DFT results

1. wurtzite AlN in P63mc, Ga on Al's site next to Li on Al's site, charge 0, spin 1, about Cs symmetry, nucleus: N with 3 Al at 1.89 to 1.92 Å and 1 Li at 2.21 Å, with the most spin: r2SCAN on HSE06 geometries CQ(¹⁴N) 5.08 MHz, net spin within the atom's Voronoi cell 0.693 electrons